At the HSE06 hybrid DFT level, the Ta<sub>Si</sub> defect in beta-Si<sub>3</sub>N<sub>4</sub> (charge 0, spin 1/2, about Cs symmetry, nucleus: Si with 4 N at 1.69 to 1.77 Å, 2.97 Å from the atom with the most spin) (remark: the isotropic part lacks core polarization) shows an eigenvalue of A(²⁹Si) closest to zero of -42.8 MHz, a median-magnitude eigenvalue of A(²⁹Si) of -43.4 MHz and a largest-magnitude principal value of the ²⁹Si hyperfine tensor of -47.1 MHz. According to HSE06 hybrid DFT, a nearest-neighbor V<sub>Si</sub>–F<sub>i</sub> pair in diamond cubic Si (charge 0, spin 1/2, about Cs symmetry, nucleus: Si with 4 Si at 2.35 to 2.36 Å, 3.72 Å from the atom with the most spin) (remark: the isotropic part lacks core polarization) has an eigenvalue of A(²⁹Si) closest to zero of -32.8 MHz, a median-magnitude eigenvalue of A(²⁹Si) of -34.3 MHz and a largest-magnitude principal value of the ²⁹Si hyperfine tensor of -47.1 MHz. At the HSE06 hybrid DFT level, B on Si's site in 3C-SiC in F-43m (3C polytype, charge 0, spin 1/2, about C3v symmetry, nucleus: Si with 4 C at 1.89 Å, 4.65 Å from the atom with the most spin, mean of 3 alike) (remark: the isotropic part lacks core polarization) shows an eigenvalue of A(²⁹Si) closest to zero of -1.04 MHz, a median-magnitude eigenvalue of A(²⁹Si) of -1.24 MHz and a largest-magnitude principal value of the ²⁹Si hyperfine tensor of -4.22 MHz. According to HSE06 hybrid DFT, the V<sub>Zr</sub> defect in ZrSiO<sub>4</sub> in No. 141 (charge +1, spin 1/2, about C1 symmetry, nucleus: Si with 4 O at 1.62 to 1.63 Å, 3.47 Å from the atom with the most spin) (remark: the state is in doubt; the isotropic part lacks core polarization) has an eigenvalue of A(²⁹Si) closest to zero of 0.18 MHz, a median-magnitude eigenvalue of A(²⁹Si) of 1.28 MHz and a largest-magnitude principal value of the ²⁹Si hyperfine tensor of 1.33 MHz. At the HSE06 hybrid DFT level, a vacancy of Si next to interstitial H in alpha-quartz SiO2 in P3221 (charge +1, spin 1, about C1 symmetry, nucleus: Si with 4 O at 1.58 to 1.69 Å, 3.9 Å from the atom with the most spin) (remark: the isotropic part lacks core polarization) shows an eigenvalue of A(²⁹Si) closest to zero of 0.28 MHz, a median-magnitude eigenvalue of A(²⁹Si) of 0.31 MHz and a largest-magnitude principal value of the ²⁹Si hyperfine tensor of -0.63 MHz. According to HSE06 hybrid DFT, the Si<sub>i</sub> defect in zinc-blende SiGe (an ordered alloy, charge -1, spin 1/2, about C1 symmetry, nucleus: Si with 1 Si at 2.35 Å and 3 Ge at 2.41 Å, 4.34 Å from the atom with the most spin) (remark: the state is in doubt; probably depends on the cell's size; the isotropic part lacks core polarization) has an eigenvalue of A(²⁹Si) closest to zero of -105 MHz, a median-magnitude eigenvalue of A(²⁹Si) of -106 MHz and a largest-magnitude principal value of the ²⁹Si hyperfine tensor of -114 MHz. According to HSE06 hybrid DFT, a nearest-neighbor B<sub>Si</sub>–V<sub>O</sub> pair in Si<sub>2</sub>N<sub>2</sub>O in No. 36 (charge 0, spin 1/2, about C1 symmetry, nucleus: Si with 3 N at 1.73 to 1.74 Å, with the most spin) (remark: the isotropic part lacks core polarization) has an eigenvalue of A(²⁹Si) closest to zero of -809 MHz, a median-magnitude eigenvalue of A(²⁹Si) of -810 MHz and a largest-magnitude principal value of the ²⁹Si hyperfine tensor of -984 MHz.